According to r2SCAN meta-GGA, Cl-substituted anatase TiO₂ (I41/amd) ([Cl] = 1.8×10²¹ cm⁻³, 3.12% of O sites) (periodic array of neutral dopants, at the undoped r2SCAN lattice, site symmetry m, no spin-orbit coupling) (remark: the same calculation in HSE06 missed its lab check) has an electron optical effective mass of 1.35 m_e and a bare plasma frequency ω_p of 1.37 eV.

At the HSE06 on r2SCAN geometries level, P63mc ZnO containing 2.6×10²¹ cm⁻³ of As_Zn substitutional defects (6.25% of Zn sites) (periodic array of neutral dopants, at the undoped r2SCAN lattice, site symmetry m, no spin-orbit coupling) (remark: this method missed its lab check; the mass is rough, as the band is strongly mixed) shows an electron optical effective mass of 0.624 m_e and a bare plasma frequency ω_p of 2.42 eV.